## C diffusion along the Σ19 (331)[1-10] symmetric tilt grain boundary in fcc Cu
RPBE results
remark: the same calculation in r2SCAN missed its lab check
migration barrier of the interstitial C (along [1-10]): 0.32 eV
migration barrier of the interstitial C (along [11-6]): 1.29 eV

## C diffusion along the coincidence interface of Cu(111) with N-terminated WC-type TaN(0001), matched at 4:3 surface cells, rotated by 30°, TaN strained by -0.6% and -0.6%
r2SCAN results
remark: this method missed its lab check; an idealized interface
migration barrier of the interstitial C (along [-101]): 1.11 eV
migration barrier of the interstitial C (along [1-21]): 1.11 eV

## C diffusion along the coincidence interface of Ru(0001) with β-Si3N4(0001), matched at 25:3 surface cells, rotated by 30°, Si3N4 strained by 2.6% and 2.6%
r2SCAN results
remark: this method missed its lab check; an idealized interface
migration barrier of the interstitial C (along [2-1-10]): 1.51 eV
migration barrier of the interstitial C (along [01-10]): 1.51 eV